Computed values

With HISS, we obtain for Sr2Ca4La(11-20) (P3m1, #156) (slab thickness = 9.7 Å) a work function of 2.72 eV.

Calculations on TbNiSb2 (P4/nmm, #129) with HSE06 yield a near-Fermi-level density of states (DOS, window half-width ≈ 0.2 eV) of 0.936 states/eV per atom, a spin polarisation in the vicinity of the Fermi level of -57.57 % and a max. atomic spin moment m_s of 5.991 μB.

With PET-OMat-S (machine-learned potential), we obtain for Zr2PdGa(110) (P4/mmm, #123) (slab thickness = 8.5 Å) a surface energy γ of 1.33 J/m2.

Calculations on Re(Ga) (site 2 of 2) in monoclinic gallium(III) sulfide (Cc, #9) (substitution level 1/12) with PBEsol yield an energy of substitution of 3.37 eV.

With r2SCAN, we obtain for Pt(Nb) (site 2 of 2) in NbIr (Pmma, #51) (substitution level 1/12) a near-Fermi-level density of states (DOS, window half-width ≈ 0.4 eV) of 0.704 states/eV per atom.

Calculations on a neutral In vacancy (next to 1 Ga and 3 Se) in InGa2TeSe2 (P1) (36-atom cell, from the pure elements) with r²SCAN+rVV10 yield an E_f of 2.87 eV.

With PET-OMat-S (machine-learned potential), we obtain for Rb2SrSnTe4(001) (I-42m, #121) (slab thickness = 11.9 Å) a surface energy γ of 0.37 J/m2.

Calculations on V(Al)^× (13-fold site) in Co3CuAl4 (P4/mmm, #123) (32 atoms per supercell, pure elements as reference) with LAK (remark: doubtful: it includes the strain energy of another functional's geometry) yield an E_f of 2.13 eV.

With HSE06, we obtain for a slab cut parallel to the (010) plane of Fe2PVO7 (approximately 8 Å in thickness, {11-20}-oriented in the parent hexagonal frame, sulfur in place of the outermost oxygen) a calculated VBM–CBM gap of 1.38 eV.

With r²SCAN-L, we obtain for Ir4CuAl2Ga (Fmm2, #42) a near-Fermi-level density of states (DOS, window half-width ≈ 0.4 eV) of 0.376 states/eV per atom.

Calculations on a (100) slab of sodium monouranate (Na2UO4) (Pbam, #55) (slab thickness = 8.5 Å) with HSE06 yield a mean nearest-neighbour distance of 2.091 angstrom, a height difference between the highest and lowest nuclei in the film of 7.946 angstrom and a shortest nearest-neighbor distance of 1.866 angstrom.

Calculations on Ge(P) in Ag2HPS4 (P1, #1) (substitution level 1/4) with r2SCAN yield a calculated largest energy gap near the Fermi level of 2.164 eV and a calculated energy gap between occupied and unoccupied states of 0.000 eV.